MS-PBEl run on Ba2NbMoO6 (Fm-3m), at 5 GPa (remark: not the ground state; doubtful) finished: volume per atom = 13.5 A^3/atom